DFT results

Au₂Mg₃Sr₂ (space group C2/m, #12) by DFT-r2SCAN → field gradient Vzz (Au) 15.5 ×10²¹ V/m², field gradient's asymmetry (Au) 0.49
BePtSi (space group Pnma, #62) by DFT-r2SCAN → field gradient Vzz (Pt) 11.1 ×10²¹ V/m², field gradient's asymmetry (Pt) 1
Hf₄Ir₃Ru (space group I4/mmm, #139) by DFT-r2SCAN → field gradient Vzz (Hf) 9.50 ×10²¹ V/m², field gradient's asymmetry (Hf) 0.85, field gradient Vzz (Ru) 0.74 ×10²¹ V/m²
ordered Hg₀.₅Zn₀.₅Se₀.₅S₀.₅ (space group R3m, #160) by r2SCAN+rVV10 → field gradient Vzz (Hg) -2.11 ×10²¹ V/m², field gradient's asymmetry (Hg) 0.00, quadrupole coupling size (Hg) 19.7 MHz, highest NQR line (Hg) 9.86 MHz
AuRh₅Ti₂ (space group Pbam, #55) by DFT-r2SCAN → field gradient Vzz (Au) -6.63 ×10²¹ V/m², field gradient's asymmetry (Au) 0.26
Cu₂IrSr (space group R3m, #160) by DFT-r2SCAN → field gradient Vzz (Ir) 21.0 ×10²¹ V/m², field gradient's asymmetry (Ir) 0.00
Al₂Ca₅In (space group I4/mcm, #140) by DFT-r2SCAN → field gradient Vzz (In) 2.92 ×10²¹ V/m², field gradient's asymmetry (In) 0.00, quadrupole coupling size (In) 54.6 MHz, highest NQR line (In) 9.10 MHz, field gradient Vzz (Al) -2.58 ×10²¹ V/m², field gradient's asymmetry (Al) 0.26
Al₃AuNiPdZr₃ (space group P6̄, #174) by DFT-r2SCAN → field gradient Vzz (Au) -9.62 ×10²¹ V/m², field gradient's asymmetry (Au) 0.00, quadrupole coupling size (Au) 127 MHz, highest NQR line (Au) 63.6 MHz